{"formula": "ZnHgSiSe2S2", "sg": "C2, monoclinic", "case": "1 + 1 superlattice", "xc": "PBEsol", "directionally averaged hole effective mass (harmonic mean) [mₑ]": 0.362}
{"formula": "YTaO4", "sg": "I-4m2", "xc": "PBE", "directionally averaged hole effective mass (harmonic mean) [mₑ]": 2.804}
{"formula": "GeS2", "sg": "Ibam", "xc": "r2SCAN+D3(BJ)", "directionally averaged hole effective mass (harmonic mean) [mₑ]": 1.867}
{"formula": "InGaAl2AsP2Sb", "sg": "Pm", "case": "2 + 2 superlattice", "xc": "PBEsol", "remark": "doubtful: the gap is so narrow that the bands may be inverted", "directionally averaged hole effective mass (harmonic mean) [mₑ]": 0.159}
{"formula": "Al2PAs", "sg": "R3m", "xc": "r2SCAN", "directionally averaged hole effective mass (harmonic mean) [mₑ]": 0.308}
{"formula": "GaY2N3", "sg": "P-3m1, trigonal", "xc": "PBE", "directionally averaged hole effective mass (harmonic mean) [mₑ]": 0.530}
{"formula": "HfGeZr2O8", "sg": "P1, triclinic", "case": "2 + 2 superlattice", "xc": "r2SCAN", "remark": "doubtful", "directionally averaged hole effective mass (harmonic mean) [mₑ]": 2.574}
{"formula": "K4BrClI2", "sg": "Cm", "case": "1 + 1 superlattice", "xc": "LDA", "directionally averaged hole effective mass (harmonic mean) [mₑ]": 0.977}